Simulation summary

Formula; Space group; Functional; Result
AuCs₄SF; I4mm; r²SCAN+rVV10; "field gradient Vzz (Au) 0.052 ×10²¹ V/m²; field gradient's asymmetry (Au) 0.00; quadrupole coupling size (Au) 0.688 MHz; highest NQR line (Au) 0.344 MHz"
Ba₁₂P₅N₂; C2/m; r²SCAN+rVV10; formation energy -1.0 eV per atom